{"formula": "W2N3 (ditungsten trinitride)", "sg": "#194", "case": "sheet, 1 layer", "xc": "r2SCAN+D3(BJ)", "cleavage energy Ecl [J/m^2]": 0.62}
{"formula": "Fe3 Ni1 Pt2(110)", "sg": "#123", "case": "3.7 Å film", "xc": "HSE", "calculated bandgap [eV]": 0.00}
{"formula": "Al2 Ga1 In3 N6(100)", "sg": "#5", "case": "9.9 Å film", "xc": "GGA-PBEsol", "ionisation energy [eV]": 5.30}
{"formula": "Co4 Pt3(001)", "sg": "#139", "case": "12.5 Å film", "xc": "r²SCAN", "electronic DOS in a window of about ±0.2 eV centered on the Fermi energy [states/eV per atom]": 0.946, "spin polarization near the Fermi level [%]": -67.26, "largest local magnetic moment (spin contribution) [μB]": 2.122}
{"formula": "Ir2 Mn1 Mo1", "sg": "#123", "case": "neutral O_i defect, 32-atom cell, from the pure elements", "xc": "r²SCAN", "remark": "doubtful: it includes the strain energy of another functional's geometry", "defect formation enthalpy ΔHf [eV]": 0.37}
{"formula": "As3 Cd2 K1 Mg2", "sg": "#166", "case": "neutral Va_K defect, 32-atom cell, from the pure elements", "xc": "HSE", "remark": "doubtful: it includes the strain energy of another functional's geometry", "defect formation enthalpy ΔHf [eV]": 2.52}
{"formula": "Cu1 Pd2 Zr1", "sg": "#59", "xc": "LDA", "calculated bandgap [eV]": 0.00}
{"formula": "Al1 As3 Ga4 P2", "sg": "#8", "xc": "r²SCAN", "remark": "doubtful", "electron effective mass m* [m_0]": 0.12}
{"formula": "Pd4S (tetrapalladium sulfide)", "sg": "#114", "xc": "HISS", "volume [Å^3/atom]": 14.8}
{"formula": "Al1 C2 Ta2 W1", "sg": "#156", "xc": "HSE", "electronic DOS in a window of about ±0.4 eV centered on the Fermi energy [states/eV per atom]": 0.329}
{"formula": "Pd12CuSn3", "sg": "P4/mmm", "case": "Ga substituting for Sn (site 1 of 2), 1 in 6", "xc": "HSE", "electronic DOS in a window of about ±0.4 eV centered on the Fermi energy [states/eV per atom]": 0.489}
{"formula": "Be1 Cd1 S4 Zn2", "sg": "#8", "xc": "HSE", "ΔHf [eV per atom]": -0.90}
{"formula": "C1 Hf1 N6 Ti6", "sg": "#160", "case": "O_N defect (site 6 of 6), 4.17% O", "xc": "r²SCAN", "unit cell dimension a [Å]": 3.045, "c lattice constant [Å]": 51.88, "mean distance between the dopant and its 6 nearest neighbours [Å]": 2.213, "ΔV_atom/V_atom [%]": 0.148}
{"formula": "Ni1 Pt1 W1(100)", "sg": "#107", "case": "6.8 Å film", "xc": "vdW-DF-cx", "remark": "doubtful: it includes the strain energy of another functional's geometry", "surface energy per unit area [J/m^2]": 3.34}
{"formula": "Cu2 In1 Sc2", "sg": "#127", "xc": "HISS", "calculated bandgap [eV]": 0.00}
{"formula": "Cd1 Hg1 Se1 Te1(11-20)", "sg": "#160", "case": "8.9 Å film", "xc": "BEEF-vdW", "electron affinity [eV]": 4.65}